DFT results

DFT-PBE predicts that SrMnSi2 [#139] (at 8 GPa) has a calculated bandgap of 0.00 eV. SevenNet-0 (machine-learned potential) predicts that GaB3As2Sb2 [#156] has a formation energy of 0.15 eV per atom. DFT (LDA) predicts that Pd8Ge3Si [#187] (at the lattice parameters of Ni8Ge3Si) has a DOS near EF (about ±0.4 eV) of 0.321 states/eV per atom. HSE06@PBE gives InGaO3 [#161] a calculated direct gap Eg,dir of 3.374 eV. In the lab, InGaO3 (β-Ga2O3 type, C2/m) shows a band gap of 3.3 eV (approximate). MACE-MPA-0 (machine-learned potential) gives TiSiC2 [P-4m2] an isotropic shear modulus μ (Hill approximation) of 44.16 GPa, a VRH Young's modulus of 121.3 GPa, an elastic constant C11 of 272.7 GPa, an elastic constant C12 of 73.16 GPa, an elastic constant C13 of 135.2 GPa and an elastic constant C33 of 202.0 GPa. revPBE predicts that a nanosheet of CuCoSeTe has a DOS near EF (about ±0.2 eV) of 0.862 states/eV per atom, a spin polarisation of the electronic states near the Fermi level of -46.88 % and a largest on-site spin moment of 1.733 μB. HSE06+D3(BJ) predicts that a sheet of As2Se3 (+1.2% uniaxial strain along a shortest lattice vector) has an ionization potential of 5.46 eV. WC gives Ti4Si3Ge [#10] (+2% isotropic strain within the (100) plane) a DOS near EF (about ±0.2 eV) of 0.542 states/eV per atom. MS2 gives a nanosheet of BN an ionization potential of 5.89 eV. DFT-PBEsol gives GeGa2Te4 [#119] (at the lattice parameters of GeSc2Te4) a DOS near EF (about ±0.2 eV) of 0.600 states/eV per atom. LDA+U gives GdNi5 [P6/mmm] a magnetic moment of 0.99 Bohr magnetons per atom. In the lab, it shows a saturation moment per atom of 1.13 μB (CaCu5 type, saturation moment per rare earth ion, Ni non-magnetic). DFT-PBE gives Ti3Co3GeSi2 [P-62m] a V/N of 13.3 A^3/atom.